{"compound": "K2Ba2Bi2WTeO12", "space_group": "P2/m", "method": "DFT (r2SCAN)", "formation energy per atom [eV per atom]": -2.1}
{"compound": "calcium iridium tin antimonide CaIr4Sn2Sb10", "space_group": "No. 1", "method": "r2SCAN+rVV10", "magnetic moment per atom [μ_B/atom]": 0.0}
{"compound": "ordered WTe0.5Se1.5", "space_group": "No. 187", "method": "HSE06+D3", "computed min. direct gap [eV]": 1.46, "bandgap calculated with spin–orbit coupling (SOC) [eV]": 0.94, "density ρ [g/cm3]": 10.18, "formation energy ΔE_cp relative to the most competing phases [meV/atom]": 24}
{"compound": "PdIBr", "space_group": "No. 82", "method": "DFT (r2SCAN)", "shear modulus [GPa]": 7, "tensile modulus [GPa]": 19}
{"compound": "osmium iridium gallium germanide OsIr4Ga6Ge2", "space_group": "No. 98", "method": "DFT (r2SCAN)", "magnetic moment per atom [μ_B/atom]": 0.0}
{"compound": "Gd2Ni2O7", "space_group": "Fd-3m", "method": "DFT (r2SCAN)", "computed bandgap [eV]": 0.5}
{"compound": "Zr6PtPb intermetallic", "space_group": "No. 200", "method": "DFT (r2SCAN)", "logarithmic average phonon frequency ω_log in r2SCAN [meV]": 13.5, "defect-free London length λ_L with the r2SCAN functional [nm]": 83, "clean-limit coherence length [nm]": 36, "Fermi-surface variation of the superconducting energy gap Δ calculated with r2SCAN [%]": 28, "λ_ep⟨(ħω)²⟩ with the r²SCAN functional [meV²]": 195}
{"compound": "W6O15N", "space_group": "Pm", "method": "DFT (r2SCAN)", "formation energy per atom [eV per atom]": -2.1}
{"compound": "Na7Ca2Pd intermetallic", "space_group": "No. 129", "method": "DFT (r2SCAN)", "smallest principal value of ħω_p [eV]": 4.33, "ω_p,mid/ω_p,max (principal values)": 1, "α_sol (flat surface) [%]": 12, "visible light transmittance of a film 10 nm thick [%]": 75, "−ε′/ε″ (633 nm)": 5.93, "optical reflectance for 633 nm light [%]": 90}
{"compound": "copper beryllium gallium selenide CuBe2GaSe4", "space_group": "No. 82", "system": "temperature: 300", "method": "Boltzmann equation in PET-MAD, on a structure that the potential relaxed and DFT didn't", "coherence (tunnelling) conductivity normalised to total κ_L at 300 K (BTE, MLIP force constants) [%]": 0.63, "Γ_4ph/Γ_total of heat-carrying modes (300 K, BTE, ML potential) [%]": 8.9, "κ-weighted median phonon MFP (MLIP, BTE, 300 K) [nm]": 204.7, "κ_L along a at 300 K (MLIP, BTE) [W m⁻¹ K⁻¹]": 12.95, "κ_lat along the b axis at 300 K from the phonon Boltzmann equation with a machine-learned potential [W m⁻¹ K⁻¹]": 12.95, "κ_L,c(300 K) from MLIP + phonon BTE [W m⁻¹ K⁻¹]": 11.33}
{"compound": "calcium tin telluride Ca4SnTe5", "space_group": "No. 87", "method": "r2SCAN+rVV10", "formation energy per atom [eV per atom]": -1.6}
{"compound": "Y2Sc4SiS5 (100)", "space_group": "No. 65", "method": "DFT (r2SCAN)", "E_surf [J/m^2]": 0.6}